Calculated properties

| formula | symmetry | case | functional | remark | result |
|---|---|---|---|---|---|
| Au2BrCs3 | P4/mmm, #123 | - | DFT-PBEsol | without LO-TO splitting | highest-frequency Γ mode without LO–TO splitting 90 cm⁻¹ |
| Fe3Mg2P | R-3m, #166 | - | DFT-HSE06 | not the ground state; doubtful: it includes the strain energy of another functional's geometry | E_f -0.02 eV per atom |
| ordered In0.375Ga0.25Al0.375P | Cm, #8 | substitutional Tl impurity at the In site (TlIn) (site 2 of 3), 1 out of 6 | DFT-HSE06 | - | theoretical largest eigenvalue gap in the neighborhood of the Fermi level 2.008 eV; theoretical E_LUMO − E_HOMO 2.008 eV |
| Pd4SiSr | Pmma, #51 | neutral Si vacancy (VSi), relative to the pure elements, supercell of 24 atoms | DFT-r2SCAN | - | formation energy 2.49 eV |